DFT results

According to harmonic transition-state theory on rev-vdW-DF2, the elementary step Al(CH₃CH(CH₂)CH₃)2* + TiI₄* → Al(CH₃CH(CH₂)CH₃)2I* + TiI₃* over Al₃Ti(110) with Al termination (remark: this method missed its lab check on barriers) has a lg(kf/s⁻¹) at 200 °C, site-normalised, unit coverages of 5.4, a lg(kf/s⁻¹) at 300 °C, site-normalised, unit coverages of 6.6, a lg(kf/s⁻¹) at 400 °C, site-normalised, unit coverages of 7.4 and a 300 °C reverse rate constant per site at unit coverages, log10(k/s⁻¹) of 7.3. At the harmonic transition-state theory on r2SCAN+rVV10//rev-vdW-DF2 level, the reaction Ni(iPr-amd)2* → Ni(iPr-amd)* + iPr-amd* on Al/Ni-terminated NiAl(110) precovered with 21.9 Ni per nm² (1.64 nm² cell, iPr-amd: N,N'-diisopropylacetamidinate) (remark: the same calculation in rev-vdW-DF2 missed its lab check on clean surfaces' barriers; may include the slab's own magnetism; the barrier may be far too high, as the path may not begin at the reactant's lowest pose; the surface itself rearranges; the program warned about an electronic state; may be too fast, as any rise to the separated fragments isn't counted) shows a log10 kf(200 °C) in s⁻¹ of 7.2, a log10 kf(300 °C) in s⁻¹ of 8.0 and a log10 kf(400 °C) in s⁻¹ of 8.6. According to harmonic transition-state theory on RPBE//rev-vdW-DF2, MoO₂Br₂* → MoOBr₂* + O* on Mo(110) precovered with 14.3 Al/nm² (surface cell area 1.12 nm²) (remark: an adsorbed state may be short-lived; it may split as it lands; the barrier may be far too high, as the top wasn't joined to the reactant; no saddle, as the path falls straight to the products; may be too fast, as any rise to the separated fragments isn't counted) has a log10 kf(200 °C) in s⁻¹ of 8.8, a log10 kf(300 °C) in s⁻¹ of 9.5 and a log10 kf(400 °C) in s⁻¹ of 9.9. At the harmonic transition-state theory on optB88-vdW//rev-vdW-DF2 level, the bond-breaking step HCOOH* → HCO* + OH* on Ir(111) with a pre-adsorbed (EtCp) layer of 1.9 nm⁻² (surface cell area 1.61 nm²) (remark: the same calculation in rev-vdW-DF2 missed its lab check on clean surfaces' barriers) shows a log10 kf(200 °C) in s⁻¹ of 6.8, a log10 kf(300 °C) in s⁻¹ of 7.3, a log10 kf(400 °C) in s⁻¹ of 7.8 and a 300 °C reverse rate constant per site at unit coverages, log10(k/s⁻¹) of 8.7.